Computed values

## LaSnOSe2 (P4/nmm, no. 129)
r²SCAN+rVV10 results
field gradient Vzz (La): 8.25 ×10²¹ V/m²
field gradient's asymmetry (La): 0.00
quadrupole coupling size (La): 41.1 MHz
highest NQR line (La): 8.80 MHz
field gradient Vzz (Sn): -15.0 ×10²¹ V/m²
field gradient's asymmetry (Sn): 0.00

## Cs2AcIO6 (R-3m, no. 166)
r2SCAN meta-GGA results
field gradient Vzz (Ac): -0.029 ×10²¹ V/m²
field gradient's asymmetry (Ac): 0.00

## LiGdO2 (Pnma, no. 62)
r2SCAN meta-GGA results
field gradient Vzz (Li): -0.26 ×10²¹ V/m²
field gradient's asymmetry (Li): 0.08
quadrupole coupling size (Li): 0.255 MHz
highest NQR line (Li): 0.128 MHz
field gradient Vzz (Gd): 7.54 ×10²¹ V/m²
field gradient's asymmetry (Gd): 0.70

## CaBeO2 (P3121, no. 152)
r2SCAN meta-GGA results
field gradient Vzz (Ca): 0.73 ×10²¹ V/m²
field gradient's asymmetry (Ca): 0.87
quadrupole coupling size (Ca): 0.723 MHz
highest NQR line (Ca): 0.142 MHz
field gradient Vzz (Be): -0.33 ×10²¹ V/m²
field gradient's asymmetry (Be): 0.19

## Cs2CaTe2 (Ibam, no. 72)
r²SCAN+rVV10 results
field gradient Vzz (Cs): -4.66 ×10²¹ V/m²
field gradient's asymmetry (Cs): 0.05
quadrupole coupling size (Cs): 0.386 MHz
highest NQR line (Cs): 0.083 MHz
field gradient Vzz (Ca): -1.42 ×10²¹ V/m²
field gradient's asymmetry (Ca): 0.22

## AgMnOSe (P4/nmm, no. 129)
r2SCAN meta-GGA results
field gradient Vzz (Ag): -1.74 ×10²¹ V/m²
field gradient's asymmetry (Ag): 0.00
field gradient Vzz (Mn): 2.38 ×10²¹ V/m²
field gradient's asymmetry (Mn): 0.00
quadrupole coupling size (Mn): 19.0 MHz
highest NQR line (Mn): 5.70 MHz

## Sr4Al3Si (Pmm2, no. 25)
r2SCAN meta-GGA results
field gradient Vzz (Si): 1.13 ×10²¹ V/m²
field gradient's asymmetry (Si): 0.61

## Ag3Bi3TiSe8 (R-3m, no. 166)
r²SCAN+rVV10 results
field gradient Vzz (Ag): -0.77 ×10²¹ V/m²
field gradient's asymmetry (Ag): 0.69
field gradient Vzz (Bi): 5.55 ×10²¹ V/m²
field gradient's asymmetry (Bi): 0.26
quadrupole coupling size (Bi): 56.7 MHz
highest NQR line (Bi): 9.39 MHz

## ZrNbTe3 (C2/m, no. 12)
r²SCAN+rVV10 results
field gradient Vzz (Zr): 5.63 ×10²¹ V/m²
field gradient's asymmetry (Zr): 0.69
quadrupole coupling size (Zr): 24.0 MHz
highest NQR line (Zr): 6.67 MHz
field gradient Vzz (Nb): -5.64 ×10²¹ V/m²
field gradient's asymmetry (Nb): 0.67

## Mg6IrIn2 (P-62m)
r2SCAN meta-GGA results
field gradient Vzz (In): 12.4 ×10²¹ V/m²
field gradient's asymmetry (In): 0.00
quadrupole coupling size (In): 231 MHz
highest NQR line (In): 38.4 MHz

## C14H26Mo2N3NaO17 (P1, no. 1)
r²SCAN+U+rVV10 results
field gradient Vzz (Na): 0.70 ×10²¹ V/m²
field gradient's asymmetry (Na): 0.76
quadrupole coupling size (Na): 1.75 MHz
highest NQR line (Na): 0.958 MHz

## BaCu3Si (P4/nmm, no. 129)
r2SCAN meta-GGA results
field gradient Vzz (Ba): -1.60 ×10²¹ V/m²
field gradient's asymmetry (Ba): 0.00
quadrupole coupling size (Ba): 9.14 MHz
highest NQR line (Ba): 4.57 MHz
field gradient Vzz (Si): 1.67 ×10²¹ V/m²
field gradient's asymmetry (Si): 0.00

## CFC-13 (Cmc21, no. 36)
r²SCAN+rVV10 results
field gradient Vzz (C): -1.15 ×10²¹ V/m²
field gradient's asymmetry (C): 0.02
field gradient Vzz (Cl): 38.7 ×10²¹ V/m²
field gradient's asymmetry (Cl): 0.01
quadrupole coupling size (Cl): 76.4 MHz
highest NQR line (Cl): 38.2 MHz

## CaRuAl4 (Pmma)
r2SCAN meta-GGA results
field gradient Vzz (Ca): -2.26 ×10²¹ V/m²
field gradient's asymmetry (Ca): 0.98
quadrupole coupling size (Ca): 2.23 MHz
highest NQR line (Ca): 0.428 MHz

## orthorhombic chromium molybdate
r²SCAN+U results
field gradient Vzz (Cr): -0.21 ×10²¹ V/m²
field gradient's asymmetry (Cr): 0.81
quadrupole coupling size (Cr): 0.750 MHz
highest NQR line (Cr): 0.414 MHz

## BaPtBr5 (C2/c, no. 15)
r²SCAN+rVV10 results
field gradient Vzz (Ba): -5.41 ×10²¹ V/m²
field gradient's asymmetry (Ba): 0.86
quadrupole coupling size (Ba): 30.9 MHz
highest NQR line (Ba): 17.3 MHz